Computed values

Q: What does r²SCAN ΔSCF on HSE06 geometries give for a Si atom (bonded to 2 O at 1.61 to 1.63 Å and 2 Si at 2.31 to 2.34 Å; bonded to the added O; 0.6 Å into the Si from the interface) at interstitial O (charge 0; 2.0 Å into the Si from the interface) in a stack of Si(110)–SiO2 interface (remark: atoms' shifts narrowly missed their lab check; one small model of the interface; the frozen core made Si's shifts 12% too large in test molecules)?
A: The ΔBE(Si 2p) vs. the interior mean of defect-free Si is 1.46 eV.

Q: What does PBEsol ΔSCF on HSE06 geometries give for a Si atom (bonded to 3 O at 1.63 to 1.64 Å and 1 Si at 2.41 Å; 1.4 Å from the defect's centre; 2.6 Å into the amorphous SiO2 from the interface at the Si face (0001) of 4H-SiC) at an O vacancy (charge 0; 2.7 Å into the amorphous SiO2 from the interface at the Si face (0001) of 4H-SiC) in a stack of SiO2/4H-SiC stack with (0001) and (000-1) interfaces (remark: atoms' shifts narrowly missed their lab check; one small model of the interface; the frozen core made Si's shifts 12% too large in test molecules)?
A: The defect-induced shift in the Si 2p binding energy of the same atom is -0.61 eV, the Si 2p core-level shift in the initial-state approximation, with respect to the same atom in the absence of the defect is -0.18 eV and the final-state component of the Si 2p CLS vs. the same atom in the defect-free cell is -0.43 eV.